Computed values

The (100) face of Zr<sub>3</sub>N<sub>2</sub> in Immm (9.8 Å thick film) was studied in HISS, where its vacuum work function equals 3.00 eV. Within vdW-DF2, the Au<sub>Ag</sub> defect in Ba<sub>3</sub>Ag<sub>2</sub> in R-3 (1/12 substitution) (remark: doubtful: it includes the strain energy of another functional's geometry) is found to have a ΔE<sub>sub</sub> of -1.08 eV. Within MACE-MPA-0 (machine-learned potential), the (100) face of HgZn<sub>2</sub>S<sub>3</sub> in Imm2 (3.9 Å thick film) is found to have a surface formation energy of 0.22 J/m². Within SevenNet-0 (machine-learned potential), Pt substituting for Rh in SrRhZnIn in R3m (1 in 8) is found to have a ΔE<sub>sub</sub> of -0.82 eV.